{"formula": "HfFe2Sn", "sg": "Fm-3m", "xc": "r2SCAN meta-GGA", "volume [Å³/atom]": 15}
{"formula": "Ta5Hg", "sg": "P4/mmm", "xc": "DFT-LDA", "volume [Å³/atom]": 18}